First-principles data

CH3NC(CH3)NCH(ads) → CH3NC(CH3)N(ads) + CH(ads) on RuAl(100) with Al termination by r2SCAN+rVV10//rev-vdW-DF2 (remark: not checked against measurements; the program warned about an electronic state) -> reaction energy with each species adsorbed separately -0.15 eV